Simulation summary

Formula, Space group, System, Functional, Result
Ga2InN3, C2/m, -, DFT (PBEsol), volume 11 Å³ per atom
C15 HfZn2, -, -, vdW-DF-C09, bulk modulus 131 GPa
ordered ZnS0.25Se0.5Te0.25, Pmm2, +1% uniaxial strain parallel to [100], HSE03, calculated band gap 1.9 eV
WTiO4, I-4m2, (001) in-plane biaxial strain of +1.5%, rSCAN, "density of states within about 0.2 eV of the Fermi level 0.353 states/eV per atom; energy relative to the unstrained cell 10.05 meV/atom; mean in-plane stress, positive in tension 10.10 GPa"